Simulation summary

According to PBEsol, Na substituting for Sr in SrAl4 [I4/mmm] (1 in 5) has a density of states within about 0.4 eV of the Fermi level of 0.287 states/eV per atom.

At the optB86b-vdW level, zinc-site cadmium in B2 MnZn [#221] (1 in 16) shows a density of states within about 0.4 eV of the Fermi level of 0.656 states/eV per atom, a net spin moment of the cell of 0.000 μB and a largest spin moment on one atom of 3.322 μB.

According to PBEsol, hafnium-site zirconium in HfN5Ti4 [#87] (16.7% Zr) has a density of states within about 0.4 eV of the Fermi level of 0.403 states/eV per atom.

According to RPBE, MoN [P63/mmc] has a density of states within about 0.4 eV of the Fermi level of 0.444 states/eV per atom.

At the PBE+rVV10L level, copper-site silver in Al2Cu [#164] (under +2% of biaxial strain in the (0001) plane ({111} on the underlying cubic axes), 1 in 9) shows a density of states within about 0.4 eV of the Fermi level of 0.297 states/eV per atom.

According to PBEsol, C2Hf6N6TiZr [#6] has a density of states within about 0.4 eV of the Fermi level of 0.300 states/eV per atom.

According to PBE, CHf2N2Ti [#107] has a density of states within about 0.4 eV of the Fermi level of 0.308 states/eV per atom.

At the PBEsol level, aluminum-site zinc (next to 8 Al and 4 Ta) in Al5Ta3 [#123] (1 in 20) shows a density of states within about 0.4 eV of the Fermi level of 0.409 states/eV per atom.

According to PBE+D4, a neutral native phosphorus interstitial in P [#64] (48-atom cell) has a density of states within about 0.4 eV of the Fermi level of 0.128 states/eV per atom.

At the LDA level, carbon-site boron (site 2 of 2) in CNZr2 [#164] (1 in 9) shows a density of states within about 0.4 eV of the Fermi level of 0.238 states/eV per atom.

At the PBE level, nitrogen-site oxygen (next to 1 Al and 3 Ga) in AlGa3N3P [#156] (1 in 12) shows a density of states within about 0.4 eV of the Fermi level of 0.092 states/eV per atom.

At the MS2 level, a neutral hafnium-site vacancy (15-fold site) in Ga3Hf5 [#193] (32-atom cell) (remark: doubtful: the average over energy may be far from the value at the Fermi level itself, and can even change the other way) shows a density of states within about 0.4 eV of the Fermi level of 0.759 states/eV per atom.

According to PBEsol, a neutral N vacancy (site 1 of 2) in Hf4N3 [I4/mmm] (35-atom cell) has a density of states within about 0.4 eV of the Fermi level of 0.439 states/eV per atom.

At the PBEsol level, a substitutional gold impurity in face-centered cubic Ni (1 in 27) shows a density of states within about 0.4 eV of the Fermi level of 1.534 states/eV per atom, a spin polarisation near the Fermi level of -64.26 % and a largest spin moment on one atom of 0.626 μB.

According to PBEsol, germanium-site gallium (site 3 of 3) in GePd4Si [#174] (1 in 6) has a density of states within about 0.4 eV of the Fermi level of 0.260 states/eV per atom.

At the WC level, a substitutional ruthenium impurity in face-centered cubic Tc (1 in 27) shows a density of states within about 0.4 eV of the Fermi level of 1.095 states/eV per atom.

At the MS2 level, As2BiPPd4Sr2 [#99] shows a density of states within about 0.4 eV of the Fermi level of 0.451 states/eV per atom.

At the LDA (VWN) level, Se3TeTi2 [#156] shows a density of states within about 0.4 eV of the Fermi level of 0.646 states/eV per atom.

According to LAK, manganese-site chromium in MnS [#225] (25% Cr) (remark: not the ground state) has a density of states within about 0.4 eV of the Fermi level of 0.141 states/eV per atom, a spin polarisation near the Fermi level of 69.68 %, a net spin moment of the cell of 19 μB and a largest spin moment on one atom of 4.537 μB.

According to r2SCAN, Zr substituting for Hf (next to 4 N and 2 O) in Hf5N5O2 [C2/m] (1 in 15) has a density of states within about 0.4 eV of the Fermi level of 0.100 states/eV per atom.

According to RPBE, AsIn2N [#115] (remark: doubtful) has a density of states within about 0.4 eV of the Fermi level of 0.124 states/eV per atom.

According to MS2, a sheet of NbSe6Y has a density of states within about 0.4 eV of the Fermi level of 0.276 states/eV per atom.

According to r2SCAN, Au substituting for Ni in PdNi2 [I4/mmm] (1 in 18) has a density of states within about 0.4 eV of the Fermi level of 1.111 states/eV per atom, a spin polarisation near the Fermi level of -70.45 %, a net spin moment of the cell of 15.56 μB and a largest spin moment on one atom of 0.871 μB.

According to PBEsol, strontium-site barium in beta-Si2Sr (1 in 10) has a density of states within about 0.4 eV of the Fermi level of 0.296 states/eV per atom.